Computed values

V₃Ni₅Sb₅ (space group C2, monoclinic); DFT (r2SCAN); calculated minimum direct band gap with spin-orbit coupling: 0.69 eV
Bi₂GaAlO₆ (space group P2₁/c, monoclinic); DFT (r2SCAN); calculated minimum direct band gap with spin-orbit coupling: 2.78 eV
Tl3Hg2Cl7 (space group I4/mmm); r2SCAN+rVV10; calculated minimum direct band gap with spin-orbit coupling: 1.83 eV
LaTaO₃(TeO₃) (space group P-1, triclinic); DFT (r2SCAN); calculated minimum direct band gap with spin-orbit coupling: 3.91 eV
Hf₂ON₂ (space group C2/c, monoclinic); DFT (r2SCAN); calculated minimum direct band gap with spin-orbit coupling: 2.74 eV
C₈H₁₂IN₃ (space group P-1, triclinic); r2SCAN+rVV10; calculated minimum direct band gap with spin-orbit coupling: 3.49 eV
CsRb₂I₃ (space group P-3m1, trigonal); r2SCAN+rVV10; calculated minimum direct band gap with spin-orbit coupling: 4.10 eV
vacancy-ordered double perovskite Rb₂TiI₆; r2SCAN+rVV10; calculated minimum direct band gap with spin-orbit coupling: 0.83 eV